Simulation summary

aluminium nitride, scandium–zirconium defect pair (ScAl–ZrAl), charge 0, spin 1/2, about C1 symmetry, nucleus: Sc with 4 N at 2.05 to 2.10 Å, part of the defect, 3.02 Å from the atom with the most spin by DFT-HSE06 => spin density integrated over the atom's Voronoi cell 0.288 electrons, N_s↑ − N_s↓ in the atom's PAW sphere 0.005 electrons, p-orbital spin population in the atom's PAW sphere 0.027 electrons, integrated d spin density inside the atomic PAW sphere 0.187 electrons
amorphous Al₂O₃ with OH (rearranged, 1.8 HF adsorbed per nm²), 1.11 nm² cell by rev-vdW-DF2//r²SCAN+rVV10 (remark: a rebuilt layer, which a real surface needn't reach; one patch of a glass that a learned potential made) => vacuum potential energy step change from the unmodified surface, relative to the deep-slab potential 0.43 eV
pristine Ru(0001) slab, band of the symmetric Ru-C stretch of CH3 bonded to three Ru (one mode per cell) at the reacting site after the step SiMe3* → SiMe2* + Me* (earlier: SiMe3(NMe2) dissociates at its bond to NMe2), 1.0 nm² cell by DFT-PBEsol (remark: not checked against measurements; the product may have lower forms) => IR band intensity per simulation cell (electric field along the surface normal) 0.0 km/mol
pristine W(110) slab, gain peak (mostly the bend of NH bonded to C and two W; the higher in wavenumber of 2 such) in the infrared difference spectrum (after less before, reacting groups only, field normal to the surface, 20 cm-1 line width) of the step aniline → NHPh* + H* (aniline dissociates at a bond to H), 1.1 nm² cell by r²SCAN+rVV10 (remark: such values missed their lab check in r2SCAN+rVV10; the product may have lower forms) => ω_harm 1222 1/cm
substitutional Se on the site of a threefold N with two Si and one Ga neighbours, near the Si₃N₄/polar Al₀.₂₅Ga₀.₇₅N interface, 1.3 Å into the amorphous Si3N4 from interface 1, the metal face, (0001), of Al0.25Ga0.75N against Si3N4 by DFT-HSE06 (remark: one site in one model; the defect moves or rebonds away from this site) => total spin magnetic moment (q = +2) 0.00 μB, d_min of the Se atom (bond to N, q = +2) 1.927 Å, intrinsic atomic orbital charge, Se atom, q = +2 0.26 e
bare (112̄0) face of 4H-SiC, O atom (bonded to H and C, and to Si of the surface) of intact adsorbed EtOH, coverage 0.93 per nm² by r²SCAN+rVV10 (remark: at best metastable, as a reacted form is lower) => O–H bond length 1.02 Å, O–C bond length 1.47 Å, d(O–Si_surf) 1.82 Å, vertical distance above the highest heavy atom of the adsorbate-free surface 1.3 Å
diamond cubic Si (space group Fd-3m), S on Si's site next to S on Si's site, charge +1, spin 1/2, about D3d symmetry, nucleus: Si with 4 Si at 2.35 to 2.37 Å, 5.91 Å from the atom with the most spin, mean of 12 alike by PBEsol on HSE06 geometries (remark: probably depends on the cell's size; sensitive to the k-mesh) => spin density integrated over the atom's Voronoi cell 0.006 electrons
Ce-substituted ZrO₂ with the tetragonal P42/nmc structure and an Ce cation fraction of 12.5%, clamped to the polar phase's (001) plane at +2% biaxial strain, in its own lowest orientation, one quasi-random Zr28Ce4O64 cell by HSE06 on r²SCAN+rVV10 geometries (remark: the same calculation in r2SCAN+rVV10 missed its lab check; the tetragonal cell is distorted, and is tetragonal only on average) => energy above the polar Pca2_1 film -32.8 meV per formula unit
hydroxylated anatase TiO2(001), with 4.7 terminal OH per nm², O atom (bonded to O and 3 Ti of the surface) of adsorbed atomic O, coverage 0.78 per nm² by HSE06 ΔSCF on r²SCAN+rVV10 geometries (remark: not checked against measurements; the real surface's full reconstruction is left out; a bond of the surface opens; less sure, as electrons probably drifted into a level that the hole pulls down) => E_B(O 1s) − E_B(O 1s of O bonded to 2 H in gas-phase H₂O) -1.41 eV
amorphous InGaO_x (In/Ga = 3/1), O atom (neighbours In at 2.07 Å (which has 4 O), Ga at 2.11 Å (6 O), In at 2.17 Å (6 O), In at 2.21 Å (5 O)), defect-free, quenched sample 7, 1 eV broadening, energy scale calibrated to ZnO's measured peak by r²SCAN with half a core hole (remark: not checked against measurements; a learned potential made the glass) => peak absorption cross section at the oxygen K edge (1st peak out of 3) 0.96 Mb, σ_abs at O K-edge peak 2 of 3 1.12 Mb, oxygen K-edge X-ray absorption cross section at peak 3 of 3 0.91 Mb
reaction Ni(CH2CHCH2)(Cp)* → Ni(CH2CCH2)(Cp)* + H* on Si-terminated NiSi2(111) precovered with 5.2 H per nm², 1.15 nm² cell by harmonic transition-state theory on optB88-vdW//rev-vdW-DF2 (remark: the same calculation in rev-vdW-DF2 missed its lab check on clean surfaces' barriers; the saddle is mainly another motion than the bond's breaking; may be too fast, as any rise to the separated fragments isn't counted) => log10 of the forward rate constant in s⁻¹ at 200 °C 0.2, log10 of the forward rate constant in s⁻¹ at 300 °C 2.4, log10 of the forward rate constant in s⁻¹ at 400 °C 4.0, log10(reaction probability per collision from the gas) at 300 °C, site blocking by the layer ignored -1.9
Ta(110) with 7.3 F/nm² on the terrace, etch step *TaF3 + *F → TaF4(g) (the Ta is an adatom, and takes F from the terrace), 1.23 nm² cell by RPBE//r²SCAN+rVV10 (remark: not checked against measurements; its electronic state is in doubt) => reaction energy to the adsorbed products, before desorption -0.21 eV, energy change to the adsorbed product in its lowest-energy binding mode found -0.81 eV